Simulation summary

Compound; Space group; Functional; Result
orthorhombic Cs3CuTeS9; Cmce; r²SCAN+rVV10; "electron effective mass mn* (density of states) 3.7 m_e; electron effective density of states (Nc) at 300 K 1.8e+20 cm^-3; spacing of the two lowest CBs 0.00 eV; hole effective mass mh* 5.0 m_e; density of states effective mass of holes 6.4 m_e; effective density of states for holes at T = 300 K 4.1e+20 cm^-3"
Sn4SiS6; Cc; r²SCAN+rVV10; "electron effective mass mn* (density of states) 3.1 m_e; electron effective density of states (Nc) at 300 K 1.4e+20 cm^-3; spacing of the two lowest CBs 0.00 eV; hole effective mass mh* 1.9 m_e; density of states effective mass of holes 3.4 m_e; effective density of states for holes at T = 300 K 1.6e+20 cm^-3"
FeV3(PO4)6; R3; r²SCAN+U; "electron effective mass mn* (density of states) 9.5 m_e; electron effective density of states (Nc) at 300 K 7.3e+20 cm^-3; energy separation to the next conduction band of the same spin 0.00 eV; opposite-spin CB edge relative to the overall CB minimum 0.03 eV; hole effective mass mh* 8.2 m_e; density of states effective mass of holes 7.7 m_e"
trigonal ZnSnTeO6; P321; r2SCAN; "electron effective mass mn* (density of states) 0.27 m_e; electron effective density of states (Nc) at 300 K 3.5e+18 cm^-3; spacing of the two lowest CBs 2.45 eV; hole effective mass mh* 5.3 m_e; density of states effective mass of holes 7.3 m_e; effective density of states for holes at T = 300 K 5e+20 cm^-3"
orthorhombic Cs3BO3 (cesium orthoborate); Pbam; r2SCAN; "electron effective mass mn* (density of states) 0.48 m_e; electron effective density of states (Nc) at 300 K 8.3e+18 cm^-3; spacing of the two lowest CBs 0.38 eV; hole effective mass mh* 16 m_e; density of states effective mass of holes 13 m_e; effective density of states for holes at T = 300 K 1.2e+21 cm^-3"
monoclinic calcium plutonium hafnium nitride (Ca3PuHf2N6); C2/m; r2SCAN; "electron effective mass mn* (density of states) 0.38 m_e; electron effective density of states (Nc) at 300 K 5.9e+18 cm^-3; energy separation to the next conduction band of the same spin 0.34 eV; opposite-spin CB edge relative to the overall CB minimum 0.12 eV; hole effective mass mh* 0.49 m_e; density of states effective mass of holes 1.0 m_e"
monoclinic hafnium vanadium oxide (HfVO4); P2/c; r²SCAN+U; "electron effective mass mn* (density of states) 5.7 m_e; electron effective density of states (Nc) at 300 K 3.4e+20 cm^-3; energy separation to the next conduction band of the same spin 0.40 eV; hole effective mass mh* 8.6 m_e; density of states effective mass of holes 7.6 m_e; effective density of states for holes at T = 300 K 5.2e+20 cm^-3"
monoclinic thallium protactinium sulfide (Tl5PaS5); C2/m; r²SCAN+rVV10; "electron effective mass mn* (density of states) 2.3 m_e; electron effective density of states (Nc) at 300 K 9e+19 cm^-3; spacing of the two lowest CBs 0.23 eV; hole effective mass mh* 1.3 m_e; density of states effective mass of holes 3.9 m_e; effective density of states for holes at T = 300 K 1.9e+20 cm^-3"
CsAgPbF6; P312; r2SCAN; "electron effective mass mn* (density of states) 1.1 m_e; electron effective density of states (Nc) at 300 K 2.8e+19 cm^-3; spacing of the two lowest CBs 3.49 eV; density of states effective mass of holes 45 m_e; effective density of states for holes at T = 300 K 7.5e+21 cm^-3; energy separation between the two highest valence bands 0.00 eV"
monoclinic OsIBr3; Cc; r²SCAN+rVV10; "electron effective mass mn* (density of states) 6.6 m_e; electron effective density of states (Nc) at 300 K 4.3e+20 cm^-3; energy separation to the next conduction band of the same spin 0.02 eV; hole effective mass mh* 3.9 m_e; density of states effective mass of holes 7.6 m_e; effective density of states for holes at T = 300 K 5.2e+20 cm^-3"
monoclinic K3Ca(PO4)2; C2/m; r2SCAN; "electron effective mass mn* (density of states) 2.1 m_e; electron effective density of states (Nc) at 300 K 7.9e+19 cm^-3; hole effective mass mh* 6.4 m_e; density of states effective mass of holes 8.8 m_e; effective density of states for holes at T = 300 K 6.6e+20 cm^-3; separation of the two highest valence bands in the VBM spin channel 0.00 eV"
tetragonal SrCaYBiO6; P-4n2; r2SCAN; "electron effective mass mn* (density of states) 0.88 m_e; electron effective density of states (Nc) at 300 K 2.1e+19 cm^-3; spacing of the two lowest CBs 0.00 eV; hole effective mass mh* 2.5 m_e; density of states effective mass of holes 7.6 m_e; effective density of states for holes at T = 300 K 5.3e+20 cm^-3"
Th(C2O4)2·4H2O; C2/c; r²SCAN+rVV10; "electron effective mass mn* (density of states) 3.1 m_e; electron effective density of states (Nc) at 300 K 1.3e+20 cm^-3; spacing of the two lowest CBs 0.16 eV; hole effective mass mh* 7.6 m_e; density of states effective mass of holes 14 m_e; effective density of states for holes at T = 300 K 1.3e+21 cm^-3"
hexagonal cesium potassium gallium antimonide (Cs6K3GaSb4); P63/mmc; r²SCAN+rVV10; "electron effective mass mn* (density of states) 0.99 m_e; electron effective density of states (Nc) at 300 K 2.5e+19 cm^-3; spacing of the two lowest CBs 0.00 eV; hole effective mass mh* 1.7 m_e; density of states effective mass of holes 1.5 m_e; effective density of states for holes at T = 300 K 4.7e+19 cm^-3"
alpha-RbN3; I4/mcm; r2SCAN; "electron effective mass mn* (density of states) 1.3 m_e; electron effective density of states (Nc) at 300 K 3.8e+19 cm^-3; spacing of the two lowest CBs 0.13 eV; hole effective mass mh* 2.5 m_e; density of states effective mass of holes 3.1 m_e; effective density of states for holes at T = 300 K 1.4e+20 cm^-3"
monoclinic strontium gold rhodium oxide (Sr2AuRhO6); C2/m; r2SCAN; "electron effective mass mn* (density of states) 4.4 m_e; electron effective density of states (Nc) at 300 K 2.3e+20 cm^-3; energy separation to the next conduction band of the same spin 0.07 eV; hole effective mass mh* 3.2 m_e; density of states effective mass of holes 3.4 m_e; effective density of states for holes at T = 300 K 1.6e+20 cm^-3"